DFT results

Formula, Space group, Theory, Result
trigonal RbAgGa2Br8, P-3, r2SCAN+rVV10, hull distance 0.0 meV/atom; E_coh per atom 2.90 eV per atom; mass per unit volume 4.34 g/cm3
Sr2Ta2O7, Fd-3m, r2SCAN, hull distance 56 meV/atom; E_coh per atom 6.85 eV per atom; mass per unit volume 7.16 g/cm3; formation enthalpy with spin-orbit coupling -3.271 eV per atom